Computed values

Compound & Space group & Functional & Calculated density [g/cc] & Mean NN distance [Å] & a [Å] & Length of lattice vector c [Å] & Mean distance between the germanium site and the 6 closest atoms [Å] \\
\hline
Ge₂SeTe & R3̄m & DFT (LDA) & 6.383 & 2.809 & 4.020 & 19.61 & 2.840 \\